First-principles data

crystal & space group & case & method & remark & surface energy σ [J/m2] \\
\hline
Ga7Al3 & C2/m & (110) surface, 15.3 Å film & SOGGA & doubtful: it includes the strain energy of another functional's geometry & 0.89 \\
Ta-W-Mo compound Ta$_{3}$WMo$_{2}$ & P4/mmm & (1 1 0) surface, d$_{slab}$ = 6.8 Å & HSE06 & doubtful: it includes the strain energy of another functional's geometry & 3.18 \\
Cd$_{3}$SSe$_{2}$ & Cc & (0 1 0) surface, d$_{slab}$ = 12.7 Å & Stillinger-Weber (force field) & - & 0.84 \\
Ta3O7F & Cmmm & (010) surface, 5.3 Å film & LDA & doubtful: it includes the strain energy of another functional's geometry & 1.78 \\
VW & Cmmm & (100) surface, 4.6 Å film & SevenNet-0 (machine-learned potential) & - & 4.50 \\
CdZn4S2Te3 & Cm & (010) surface, 8.3 Å film & optPBE-vdW & doubtful: it includes the strain energy of another functional's geometry & 0.37 \\
UAsTe & P4/nmm & (1 0 0) surface, d$_{slab}$ = 4.1 Å & PBEsol+SOC & doubtful & 0.84 \\
Sc-Cu-Al compound Sc$_{3}$Cu$_{2}$Al & P4/mmm & (1 0 1) surface, d$_{slab}$ = 12.3 Å & PET-OMat-S (machine-learned potential) & - & 1.43 \\
Pb4SnSe2Te3 & C2/m & (010) surface, 6.7 Å film & PBEsol & - & 0.51 \\
palladium gold indium antimonide Pd$_{6}$Au$_{3}$In$_{2}$Sb & Immm & (0 0 1) surface, d$_{slab}$ = 12.9 Å & PBEsol & - & 1.31 \\
magnesium zinc telluride Mg$_{2}$Zn$_{3}$Te$_{5}$ & I$\bar{4}$m2 & (1 0 0) surface, d$_{slab}$ = 8.8 Å & PET-OMat-S (machine-learned potential) & - & 0.25 \\
Sc-Ni-Zn compound Sc$_{5}$Ni$_{4}$Zn & P4/mmm & (1 1 0) surface, d$_{slab}$ = 6.7 Å & SevenNet-0 (machine-learned potential) & - & 1.18 \\
TiTa2W2Mo4 & C2/m & (100) surface, 19.2 Å film & r²SCAN+SOC & - & 3.32 \\
HfSnGe$_{2}$O$_{8}$ & Cmmm & (0 1 0) surface, d$_{slab}$ = 9.9 Å & HSE06 & - & 1.31 \\
Sc-Zr-Co compound Sc$_{2}$ZrCo$_{3}$ & P4/mmm & (1 0 1) surface, d$_{slab}$ = 11.8 Å & r²SCAN+rVV10 & doubtful: it includes the strain energy of another functional's geometry & 2.48 \\
Ruddlesden-Popper Rb$_{3}$Cd$_{2}$Cl$_{7}$ & - & (0 0 1) surface, d$_{slab}$ = 13.1 Å & SevenNet-l3i5 (machine-learned potential) & - & 0.09 \\